Calculated properties

An ultrathin sheet of CdI2 (cadmium iodide) was studied in HSE06, where its calculated largest energy gap near the Fermi level equals 3.500 eV and its calculated E_LUMO − E_HOMO equals 3.500 eV.
CoO2Se2Sr2Zn (space group Cm) was studied in r2SCAN0, where its calculated largest energy gap near the Fermi level equals 4.264 eV, its calculated E_LUMO − E_HOMO equals 4.264 eV and its highest spin moment of any atom equals 2.489 μ_B.
InAl5P2As4 (space group Pm) was studied in r2SCAN0, where its calculated largest energy gap near the Fermi level equals 2.566 eV and its calculated E_LUMO − E_HOMO equals 2.566 eV.
BaH4O4P2 (space group Ccce) was studied in HSE06+D3(BJ), where its calculated largest energy gap near the Fermi level equals 6.452 eV and its calculated E_LUMO − E_HOMO equals 6.452 eV.
A neutral Pd vacancy in a sheet of Pd2Se3 (20-atom cell) was studied in LDA, where its calculated largest energy gap near the Fermi level equals 0.372 eV and its calculated E_LUMO − E_HOMO equals 0.000 eV.
Within HSE06, In3AlN4 (space group Pmm2) is found to have a calculated largest energy gap near the Fermi level of 1.261 eV and a calculated E_LUMO − E_HOMO of 1.261 eV.
Within MS2, a neutral Si-on-Sn antisite defect in GeSi2Sn (space group I2_12_12_1) (calculated in a cell of 32 atoms) is found to have a calculated largest energy gap near the Fermi level of 0.649 eV and a calculated E_LUMO − E_HOMO of 0.649 eV.
In the lab, undoped HfSiO4 (amorphous) shows a band gap of 6.0 eV. Hf-site Pd in zircon-type hafnium silicate (1/8 substitution) was studied in DD-r2SCANH, where its calculated largest energy gap near the Fermi level equals 4.327 eV and its calculated E_LUMO − E_HOMO equals 3.252 eV.
N-site P (5-fold site) in Ge2Li4N6Sr3 (space group C2/m) (1/18 substitution) was studied in vdW-DF, where its calculated largest energy gap near the Fermi level equals 2.218 eV and its calculated E_LUMO − E_HOMO equals 2.218 eV.
A neutral Br-on-Ca antisite defect in KCaBr3 (potassium calcium bromide) (space group R-3) (calculated in a cell of 30 atoms) was studied in HSE06, where its calculated largest energy gap near the Fermi level equals 3.730 eV, its calculated E_LUMO − E_HOMO equals 1.504 eV, its total magnetization of the cell equals 3 μ_B and its highest spin moment of any atom equals 1.086 μ_B.
A neutral Zr vacancy defect in PbFCl-type zirconium oxysulfide (calculated in a cell of 24 atoms) was studied in HSE06, where its calculated largest energy gap near the Fermi level equals 1.935 eV and its calculated E_LUMO − E_HOMO equals 0.000 eV.
Within r²SCAN, Cu2Se3SiTeZn (space group Cm) is found to have a calculated largest energy gap near the Fermi level of 0.676 eV and a calculated E_LUMO − E_HOMO of 0.676 eV.
Experimentally, undoped SiC (2H, P63mc) has a band gap of 3.2 eV. Si-site Ir in 2H-silicon carbide (space group P6_3mc) (dopant: Ir, 4.17%) was studied in optB88-vdW, where its calculated largest energy gap near the Fermi level equals 1.297 eV and its calculated E_LUMO − E_HOMO equals 0.000 eV.
Al8As7Sb (space group Pmm2) was studied in LDA, where its calculated largest energy gap near the Fermi level equals 0.941 eV and its calculated E_LUMO − E_HOMO equals 0.941 eV.
A neutral Fe-on-Zn antisite defect in FeO5PZn (space group P-1) (calculated in a cell of 32 atoms) was studied in PBEsol (remark: doubtful), where its calculated largest energy gap near the Fermi level equals 0.261 eV.
Within mTASK, Mg2TiO4 (space group P4122) is found to have a calculated largest energy gap near the Fermi level of 4.697 eV and a calculated E_LUMO − E_HOMO of 4.697 eV.